Simulation summary

When one Kr atom in a-TiSi2O6 (at one cell's bottleneck, in a ring of 1 Ti, 7 Si and 8 O atoms, centred 1.77 Å from the nearest atom of the undisturbed glass, closest contact Kr to O 2.76 Å, at the transition state) is calculated with r2SCAN+rVV10 (remark: a learned potential made the glass), the krypton partial charge from Bader analysis is 0.02 e, the maximum displacement d_max of any glass atom is 1.15 Å and the glass deformation energy E_def is 0.86 eV. We ran r2SCAN+rVV10 on one Kr atom in a-MgSiO3 (at one cell's bottleneck, in a ring of 3 Mg, 6 Si and 9 O atoms, centred 1.11 Å from the nearest atom of the undisturbed glass, closest contact Kr to O 2.61 Å, at the transition state) (remark: a learned potential made the glass; bonds of the glass change; a lower path may be missing) and found that its krypton partial charge from Bader analysis is -0.02 e, its maximum displacement d_max of any glass atom is 1.68 Å, its glass deformation energy E_def is 3.24 eV and its residual strain energy E_strain after removing the gas is 0.05 eV.